Calculations on the (010) surface of BaAg2GeS4 in I222 (10.3 Å film) with HISS yield an E_vac − E_CBM of 3.59 eV.
Calculations on the (010) surface of CsCl2 in C2/m (7.1 Å film) with HLE16 yield an E_vac − E_CBM of 5.60 eV.